rhombohedral NaTlO2(10-17) in R-3m by r²SCAN => surface energy 0.7 J/m²
cubic Cu7Ge(3 3 1) in Fm-3m by r²SCAN => surface energy 1.5 J/m²
tetragonal SrLa2Sc2O7(1 0 0) in I4/mmm by r²SCAN => surface energy 1.1 J/m²
fcc palladium(2 1 1) by r²SCAN+rVV10 => surface energy 2.1 J/m²; vs measured: Pd (fcc, Fm-3m): mean surface energy 2.1 J/m²
orthorhombic HfTaRe(1 0 0) in Imma by r²SCAN => surface energy 3.1 J/m²
rhombohedral ScAsO3(10-11) in R3m by r²SCAN (remark: may be polar) => surface energy 1.7 J/m²
tetragonal Li2BaGeO4(1 0 0) in I-42m by r²SCAN+rVV10 => surface energy 1.0 J/m²
B2 ZrZn(1 1 0) by DFT-LDA => surface energy 2.0 J/m²
tetragonal Fe2ReAl(1 0 2) in P4/mmm by r²SCAN => surface energy 2.6 J/m²
Fe2Co3Ge in P-3m1, (01-11) surface by r²SCAN => surface energy 2.4 J/m²
C36 ZrFe2 in P63/mmc, (10-10) surface by r²SCAN => surface energy 2.4 J/m²
tetragonal Hg2GeTe4(1 0 1) in I-4 by r²SCAN (remark: may be polar) => surface energy 0.3 J/m²
orthorhombic Ti5P3(1 1 1) in Pnma by r²SCAN => surface energy 1.8 J/m²
Be7Cd8ZnSi16As32 in I-4, (100) surface by r²SCAN => surface energy 1.4 J/m²
triclinic Bi4O7(1 -1 0) in P-1 by r²SCAN => surface energy 0.6 J/m²
Ag2ZnSiS4 in I-4, (213) surface by r²SCAN+rVV10 => surface energy 0.7 J/m²